Formula	Space group	System	Method	Remark	Result
TiTaNb<sub>2</sub>C<sub>2</sub>	P3m1, No. 156	-	GGA-PBEsol	-	lowest optical phonon at the zone centre (negative if imaginary) -46.42 cm⁻¹
ZrVMo	P3m1, No. 156	-	PET-OMAD-S (machine-learned potential)	-	lowest optical phonon at the zone centre (negative if imaginary) 157.8 cm⁻¹
Y<sub>3</sub>Ru<sub>2</sub>Au	P4/mmm, No. 123	ε_[100] = +3%, uniaxial	GGA-PBEsol	-	lowest optical phonon at the zone centre (negative if imaginary) 58.24 cm⁻¹
ZrWMo	I4mm, No. 107	-	GGA-PBEsol	-	lowest optical phonon at the zone centre (negative if imaginary) 168.5 cm⁻¹; resistivity from phonons at 300 K (in the basal plane) 7.523 μΩ cm; resistivity from phonons at 300 K (along c) 15.65 μΩ cm; electron-phonon coupling constant λ 0.312; electrons' mean free path at 300 K 10.64 nm
MgAl<sub>3</sub>O	Pm-3m, No. 221	-	r²SCAN	-	lowest optical phonon at the zone centre (negative if imaginary) -330.8 cm⁻¹
TiNbO<sub>4</sub>	I-4m2, No. 119	ε_[001] = +1%, uniaxial	GGA-PBEsol	-	lowest optical phonon at the zone centre (negative if imaginary) 123.0 cm⁻¹
Au<sub>2</sub>Pd<sub>3</sub>In	P-6m2, No. 187	-	SevenNet-l3i5 (machine-learned potential)	-	lowest optical phonon at the zone centre (negative if imaginary) 25.54 cm⁻¹
HgZn2SeTe2	Imm2	+0.5% uniaxial strain along [010]	Stillinger-Weber (force field)	-	lowest optical phonon at the zone centre (negative if imaginary) 54.69 cm⁻¹
Au2B	P63/mmc	-	AM05	-	lowest optical phonon at the zone centre (negative if imaginary) 41.57 cm⁻¹
Cs<sub>2</sub>NaIrCl<sub>6</sub>	Fm-3m, No. 225	ε_[110] = -0.8%, uniaxial	GGA-PBEsol	-	lowest optical phonon at the zone centre (negative if imaginary) 47.00 cm⁻¹; mean electronic relative permittivity 3.352; long-wavelength refractive index (mean over directions) 1.831
Sr<sub>2</sub>AuCoSi<sub>2</sub>	P-4m2, No. 115	-	GGA-PBEsol	not the ground state	lowest optical phonon at the zone centre (negative if imaginary) 95.17 cm⁻¹
AcCuOTe	P4/nmm, No. 129	under biaxial strain of +2% in the (001) plane	r2SCAN+D4	-	lowest optical phonon at the zone centre (negative if imaginary) -26.39 cm⁻¹; mean electronic relative permittivity 7.463; long-wavelength refractive index (mean over directions) 2.732
AuAlSe<sub>2</sub>	P4<sub>2</sub>/m, No. 84	-	r²SCAN	-	lowest optical phonon at the zone centre (negative if imaginary) 44.55 cm⁻¹
TiMnRhPb	F-43m, No. 216	-	vdW-DF3-opt2	-	lowest optical phonon at the zone centre (negative if imaginary) 179.2 cm⁻¹
RuPtO4	Cmmm	at 2 GPa	optPBE-vdW	-	lowest optical phonon at the zone centre (negative if imaginary) -51.67 cm⁻¹
InGa<sub>2</sub>AlSb<sub>4</sub>	P-42m, No. 111	(001) plane strained biaxially by +2%, remaining dimensions unchanged	HSE	-	lowest optical phonon at the zone centre (negative if imaginary) 53.46 cm⁻¹
Y3Au2In	P4/mmm	+2% biaxial strain in the (100) plane	HSE	-	lowest optical phonon at the zone centre (negative if imaginary) 42.78 cm⁻¹
ZnTl2SnAs4	I-42m	-	GGA-PBEsol	-	lowest optical phonon at the zone centre (negative if imaginary) 38.53 cm⁻¹
Ag<sub>4</sub>Cu	I4/mmm, No. 139	-	PET-OMat-S (machine-learned potential)	-	lowest optical phonon at the zone centre (negative if imaginary) 64.39 cm⁻¹
SrMg<sub>5</sub>P<sub>4</sub>	P-3m1, No. 164	-	GGA-PBEsol	-	lowest optical phonon at the zone centre (negative if imaginary) 87.99 cm⁻¹; mean electronic relative permittivity 8.667; mean lattice thermal conductivity at 300 K 2.756 W/(m K); lattice thermal conductivity across the c axis at 300 K 2.740 W/(m K); lattice thermal conductivity along the c axis at 300 K 2.786 W/(m K); mean lattice thermal conductivity at 300 K with a single isotope of each element 2.777 W/(m K)
Zn4SeTe3	Amm2	-	Stillinger-Weber (force field)	-	lowest optical phonon at the zone centre (negative if imaginary) 65.70 cm⁻¹
OsP<sub>4</sub>	C222<sub>1</sub>, No. 20	-	HSE	-	lowest optical phonon at the zone centre (negative if imaginary) 134.4 cm⁻¹
RuCo2Ga3	P4/mmm	-	GGA-PBEsol	-	lowest optical phonon at the zone centre (negative if imaginary) 107.0 cm⁻¹
Ta<sub>2</sub>Si	P-3m1, No. 164	(10-10) plane strained biaxially by -3%, remaining dimensions unchanged	HSE	-	lowest optical phonon at the zone centre (negative if imaginary) 129.1 cm⁻¹